First-principles data

[r2SCAN] CuCo4GaS8 (space group F-43m): ω_max = 420 cm⁻¹, centroid of the phonon DOS = 276 cm⁻¹, first-moment Debye temperature = 529 K, width of the largest phonon bandgap = 16 cm⁻¹, zero-point energy = 51.2 meV atom⁻¹, constant-volume specific heat capacity at 298 K = 0.477 J/(g K)
[r2SCAN] SrPd3Ag2 (space group P6/mmm): resistivity at 300 K with current parallel to a = 15 μΩ cm, resistivity ρ_c at T = 300 K = 7.3 μΩ cm